Simulation summary

formula & space group & system & functional & remark & result & measured \\
\hline
Y$_{2}$ScAlN$_{4}$ & R3m & - & PBEsol & - & calculated smallest valence-to-conduction band gap at the same k-point 1.062 eV & - \\
Cs$_{2}$PbZn$_{2}$Se$_{4}$ & C2/m & on the lattice of Cs2PbZn2S4 & M11 & - & calculated smallest valence-to-conduction band gap at the same k-point 6.567 eV & - \\
MgPbTi$_{2}$O$_{6}$ & Pmm2 & - & HSE06 & - & calculated smallest valence-to-conduction band gap at the same k-point 4.370 eV & - \\
Ca$_{2}$GaIO$_{6}$ & R3 & - & LC-ωPBE & - & calculated smallest valence-to-conduction band gap at the same k-point 10.15 eV; VRH shear modulus G 31.69 GPa; polycrystalline Young's modulus (Hill) 80.92 GPa; elastic constant C$_{11}$ 143.0 GPa; elastic constant C$_{12}$ 59.07 GPa; elastic constant C$_{13}$ 31.35 GPa & - \\
Be$_{2}$SSe & P$\bar{4}$m2 & at 4.5 GPa & DD-r2SCANH & - & calculated smallest valence-to-conduction band gap at the same k-point 4.069 eV & - \\
Hf2SSeTe2 & P3m1 & - & HSEsol & doubtful & calculated smallest valence-to-conduction band gap at the same k-point 1.120 eV & - \\
MgIn$_{2}$SnAs$_{4}$ & I$\bar{4}$2m & +1.5% biaxial strain in the (001) plane & GW (G0W0 from HSE06) & - & calculated smallest valence-to-conduction band gap at the same k-point 0.875 eV & - \\
Cs$_{2}$MoO$_{2}$S$_{2}$ & C2/c & - & r2SCAN & - & calculated smallest valence-to-conduction band gap at the same k-point 2.713 eV & - \\
Mg$_{2}$ZnBN$_{3}$ & P6$_{3}$/mmc & - & TPSSh & - & calculated smallest valence-to-conduction band gap at the same k-point 1.620 eV & - \\
Ga4Se3S & P63mc & - & TASK & - & calculated smallest valence-to-conduction band gap at the same k-point 2.354 eV & - \\
LaSc$_{2}$LuO$_{6}$ & P3m1 & - & HSE06 & - & calculated smallest valence-to-conduction band gap at the same k-point 5.308 eV & - \\
Ag$_{2}$CdO$_{4}$ & I4$_{1}$/a & - & LDA & - & calculated smallest valence-to-conduction band gap at the same k-point 0.859 eV & - \\
SiF$_{4}$ & I$\bar{4}$3m & at 2 GPa & DD-r2SCANH & - & calculated smallest valence-to-conduction band gap at the same k-point 16.04 eV & - \\
Zn$_{2}$SnSiO$_{6}$ & R3 & - & evGW0@r2SCAN & - & calculated smallest valence-to-conduction band gap at the same k-point 5.086 eV & - \\
NaSbSSe & R3m & on the lattice of NaIrSSe & DD-r2SCANH & - & calculated smallest valence-to-conduction band gap at the same k-point 1.339 eV & - \\
NaTlS & P4/nmm & - & DD-RSH-CAM & - & calculated smallest valence-to-conduction band gap at the same k-point 1.991 eV & - \\
Ca2SnSiAs4 & I-4 & - & HSE06 & - & calculated smallest valence-to-conduction band gap at the same k-point 1.757 eV; hole effective mass (harmonic mean over directions) 0.326 m_e & - \\
OsP$_{4}$ & C222$_{1}$ & on the lattice of FeP4 & HSE06 & - & calculated smallest valence-to-conduction band gap at the same k-point 1.872 eV & unstrained OsP4 (h, triclinic, P-1): band gap 0.6 eV (powder, 450 to 500 K, thermal gap, twice the resistivity activation energy, resistivity vs temperature) \\
K$_{2}$Na$_{2}$MgZn$_{3}$P$_{4}$ & Fmm2 & +3% uniaxial strain along [100], other dimensions held & HSE06 & - & calculated smallest valence-to-conduction band gap at the same k-point 1.508 eV; strain energy 5.224 meV/atom; σ$_{uniaxial}$ (tensile > 0) 2.434 GPa & - \\
CaZrO$_{3}$ & R$\bar{3}$c & on the lattice of SrZrO3 & M05-2X & - & calculated smallest valence-to-conduction band gap at the same k-point 8.590 eV & - \\
rutile SnO2 & P42/mnm & at 10 GPa & GLLB-SC & - & calculated smallest valence-to-conduction band gap at the same k-point 3.656 eV & SnO2 (tetragonal, P42/mnm) at ambient pressure: band gap 3.6 eV \\
C$_{2}$ClNO & P$\bar{1}$ & at 3 GPa & HSE06+D3(BJ) & - & calculated smallest valence-to-conduction band gap at the same k-point 4.602 eV & - \\
SiSn & P63mc & -1% biaxial strain in the (0001) plane & HSE06 & - & calculated smallest valence-to-conduction band gap at the same k-point 1.124 eV; strain energy 2.667 meV/atom; average in-plane stress (tensile positive) -1.603 GPa & - \\
Be$_{2}$Si$_{2}$PAs$_{3}$ & C2 & - & r2SCAN-L & - & calculated smallest valence-to-conduction band gap at the same k-point 1.325 eV & - \\